With r²SCAN+rVV10, we obtain for Sr2MnSbSe5 (Cmc21) a resistivity times mean free path along worst axis of 220 ×10⁻¹⁶ Ω m² and a spin polarisation of current of 73 %.

Calculations on Pd3Te2Se6 (R-3) with r2SCAN yield a resistivity times mean free path along worst axis of 27.3 ×10⁻¹⁶ Ω m².

Calculations on Ca2Mg5P3N2 (I4/mmm) with r2SCAN yield a resistivity times mean free path along worst axis of 70.5 ×10⁻¹⁶ Ω m².

With r2SCAN, we obtain for Sc2Zr5Al intermetallic (Amm2) a resistivity times mean free path along worst axis of 25.9 ×10⁻¹⁶ Ω m².